PdCo$_2$La$_6$ (#162) was studied in GGA-PBEsol, where its electronic density of states near the Fermi level (within about 0.2 eV) equals 1.099 states/eV per atom, its Hill shear modulus equals 9.93 GPa, its Young's modulus (Voigt–Reuss–Hill average) equals 25.82 GPa, its C$_{11}$ equals 41.58 GPa, its C$_{12}$ equals 14.88 GPa and its C$_{13}$ equals 12.01 GPa. Within GGA-PBEsol, a (10$\bar{1}$0) thin film of Cd$_2$Pr (ca. 9 Å thick, outermost cadmium exchanged for lithium) is found to have an electronic density of states near the Fermi level (within about 0.2 eV) of 2.657 states/eV per atom, a spin polarization P close to the Fermi level of 74.38 % and a largest local magnetic moment (spin contribution) of 2.460 Bohr magnetons. a (110)-oriented PtRuP surface (#216) (15.7-Å-thick slab) was studied in DFT-LDA (remark: doubtful), where its electronic density of states near the Fermi level (within about 0.2 eV) equals 0.523 states/eV per atom. Within DFT-LDA, a sheet of MoVSeTe3 (C2/m) (4 layers) is found to have an electronic density of states near the Fermi level (within about 0.2 eV) of 0.697 states/eV per atom. Within HSE06 hybrid DFT, a (010)-oriented InZn$_3$Ca$_2$ surface (#8) (4.5-Å-thick slab) is found to have an electronic density of states near the Fermi level (within about 0.2 eV) of 0.542 states/eV per atom. a (100)-oriented SnAu$_3$Pd$_4$ surface (#139) (4.2-Å-thick slab) was studied in rev-vdW-DF2 (remark: doubtful), where its electronic density of states near the Fermi level (within about 0.2 eV) equals 0.587 states/eV per atom. A (100) film of Ti3GaAl2 (about 8 Å thick ({112} on the underlying tetragonal axes)) was studied in r2SCAN meta-GGA, where its electronic density of states near the Fermi level (within about 0.2 eV) equals 1.077 states/eV per atom. a (100)-oriented Ni$_2$ZrSi$_2$ surface (#139) (11.2-Å-thick slab) was studied in GGA-PBEsol, where its electronic density of states near the Fermi level (within about 0.2 eV) equals 0.757 states/eV per atom. Within r2SCAN meta-GGA, a (110)-oriented FeSc$_2$Mg surface (#123) (8.8-Å-thick slab) is found to have an electronic density of states near the Fermi level (within about 0.2 eV) of 1.054 states/eV per atom. a (001)-oriented RuMoNb$_3$ surface (#63) (9.0-Å-thick slab) was studied in r²SCAN+SOC, where its electronic density of states near the Fermi level (within about 0.2 eV) equals 0.758 states/eV per atom. a (101)-oriented Pt$_4$V surface (#87) (9.8-Å-thick slab) was studied in r²SCAN+SOC, where its electronic density of states near the Fermi level (within about 0.2 eV) equals 1.022 states/eV per atom. The (110) surface of PuTe (Fm-3m) (4.3 Å film) was studied in mBEEF, where its electronic density of states near the Fermi level (within about 0.2 eV) equals 3.856 states/eV per atom, its spin polarization P close to the Fermi level equals 100 % and its largest local magnetic moment (spin contribution) equals 5.791 Bohr magnetons. La$_3$PSe$_2$ (#71) was studied in OFR2, where its electronic density of states near the Fermi level (within about 0.2 eV) equals 0.473 states/eV per atom. The (11-20) surface of Cr2ZnC (R-3m) (5.6 Å film) was studied in GGA-PBEsol, where its electronic density of states near the Fermi level (within about 0.2 eV) equals 0.837 states/eV per atom, its spin polarization P close to the Fermi level equals 40.29 % and its largest local magnetic moment (spin contribution) equals 2.241 Bohr magnetons. Within WC, a (10$\bar{1}$0)-oriented IrRu surface (#164) (4.7-Å-thick slab) is found to have an electronic density of states near the Fermi level (within about 0.2 eV) of 1.104 states/eV per atom. Within vdW-DF3-opt2, NbTiSb (#129) is found to have an electronic density of states near the Fermi level (within about 0.2 eV) of 0.607 states/eV per atom. Within r2SCAN meta-GGA, a (001)-oriented Pd$_2$Co surface (#139) (16.6-Å-thick slab) is found to have an electronic density of states near the Fermi level (within about 0.2 eV) of 0.693 states/eV per atom, a spin polarization P close to the Fermi level of -54.70 % and a largest local magnetic moment (spin contribution) of 2.255 Bohr magnetons. a (110)-oriented Ga$_2$ZnY$_3$ surface (#123) (9.9-Å-thick slab) was studied in HSE06 hybrid DFT, where its electronic density of states near the Fermi level (within about 0.2 eV) equals 0.514 states/eV per atom. a (100)-oriented Ni$_2$SrSi$_2$N surface (#139) (3.8-Å-thick slab) was studied in HSE06 hybrid DFT, where its electronic density of states near the Fermi level (within about 0.2 eV) equals 0.394 states/eV per atom. Within r2SCAN meta-GGA, the (110) surface of TiNbMnRu (F-43m) (8.6 Å film) (remark: doubtful: a missing or small moment may come from starting with too little spin, or none) is found to have an electronic density of states near the Fermi level (within about 0.2 eV) of 0.702 states/eV per atom. a (101)-oriented Al$_4$Fe$_5$Cr surface (#123) (11.0-Å-thick slab) was studied in GGA-PBEsol (remark: doubtful), where its electronic density of states near the Fermi level (within about 0.2 eV) equals 0.936 states/eV per atom, its spin polarization P close to the Fermi level equals -21.93 % and its largest local magnetic moment (spin contribution) equals 2.683 Bohr magnetons. A sheet of MnCoSe2 (P-4m2) (1 layer) was studied in MVS, where its electronic density of states near the Fermi level (within about 0.2 eV) equals 0.671 states/eV per atom, its spin polarization P close to the Fermi level equals -21.38 % and its largest local magnetic moment (spin contribution) equals 3.886 Bohr magnetons. An isolated sheet of RuCuBr$_6$ (#12) (2-layer slab) was studied in rVV10, where its electronic density of states near the Fermi level (within about 0.2 eV) equals 0.422 states/eV per atom, its spin polarization P close to the Fermi level equals -30.59 % and its largest local magnetic moment (spin contribution) equals 1.228 Bohr magnetons. Within GGA-PBEsol, Ti$_2$HfSe (#63) is found to have an electronic density of states near the Fermi level (within about 0.2 eV) of 0.709 states/eV per atom, a Hill shear modulus of 73.97 GPa, a Young's modulus (Voigt–Reuss–Hill average) of 189.1 GPa, a Poisson's ratio (Hill) of 0.279, an aggregate compressional wave velocity V$_P$ of 5.270 km/s and a S-wave velocity of the polycrystalline material of 2.920 km/s. Within GGA-PBEsol, a (100) thin film of MoWTa (ca. 13 Å thick, outermost molybdenum exchanged for niobium) is found to have an electronic density of states near the Fermi level (within about 0.2 eV) of 0.741 states/eV per atom. Within r2SCAN meta-GGA, Nb$_3$Se$_2$ (#139) is found to have an electronic density of states near the Fermi level (within about 0.2 eV) of 0.395 states/eV per atom. Zr$_2$B (#160) was studied in HSE06 hybrid DFT, where its electronic density of states near the Fermi level (within about 0.2 eV) equals 0.446 states/eV per atom. a (0001)-oriented Fe$_4$Mn surface (#166) (12.1-Å-thick slab) was studied in HSE06 hybrid DFT, where its electronic density of states near the Fermi level (within about 0.2 eV) equals 0.300 states/eV per atom, its spin polarization P close to the Fermi level equals -40.26 % and its largest local magnetic moment (spin contribution) equals 3.544 Bohr magnetons. A sheet of TiSTe (P2/m) (4 layers) was studied in rMS-RPBEl, where its electronic density of states near the Fermi level (within about 0.2 eV) equals 0.257 states/eV per atom. a (100)-oriented Sn$_3$RuSr surface (#107) (9.6-Å-thick slab) was studied in optB86b-vdW, where its electronic density of states near the Fermi level (within about 0.2 eV) equals 0.716 states/eV per atom. a (110)-oriented Ga$_2$PdRu surface (#123) (4.3-Å-thick slab) was studied in r²SCAN+SOC (remark: doubtful), where its electronic density of states near the Fermi level (within about 0.2 eV) equals 0.786 states/eV per atom. Within HSEsol, a (001) thin film of TiScSi (about 7 Å thick, orientation given in the ordered crystal's axes, with zirconium in place of the outermost scandium) (remark: doubtful) is found to have an electronic density of states near the Fermi level (within about 0.2 eV) of 0.418 states/eV per atom.